Calculated properties

| Compound | Symmetry | System | Method | Calculated widest gap near the Fermi level [eV] | Calculated gap between filled and empty levels [eV] |
|---|---|---|---|---|---|
| Al4In2AsSb5 | P1, No. 1 | neutral V(Al) (site 4 of 4), 24-atom cell | HSE06 | 0.461 | 0.000 |
| GaSc5N6 | Pmmm, No. 47 | O(N) (site 2 of 4), 1 in 24 | HSE06 | 1.347 | 0.000 |
| La2CaSe4 | P2/m, No. 10 | neutral Ca(La) (site 1 of 2), 28-atom cell | r2SCAN0 | 2.659 | 0.000 |
| CsBr3 | R-3m | S substituting for Br (2-fold site), 1 in 24 | OFR2 | 1.170 | 0.000 |